| crystal | symmetry | case | functional | K_0 [GPa] |
|---|---|---|---|---|
| rhombohedral CdHg₄Se₂Te₃ | R3m | - | MACE-MPA-0 (machine-learned potential) | 37 |
| Ba3AsClBr2 | P4/mmm | on the lattice of Sr3AsClBr2 | PET-OMat-S (machine-learned potential) | 54 |
| rhombohedral Sc₂NAs | R3̄m | - | PBEsol | 138 |
| SrIn2O4 | R-3m | - | rev-vdW-DF2 | 102 |